Computed values

rev-vdW-DF2 run on low-cristobalite SiO2(101) (single-silanol coverage: 4.9 nm⁻²), band of the rock of CH2 bonded to C and Si (mixed with the rock of CH3 bonded to C; rock of CH2 bonded to two C; one mode per cell) at the reacting site after the step O-H* + Si(nPr)Cl3 → O-Si(nPr)Cl2* + HCl, 1.6 nm² cell (remark: not checked against measurements; the product may have lower forms) finished: IR intensity per cell from the dynamic dipole normal to the surface = 1.2 km/mol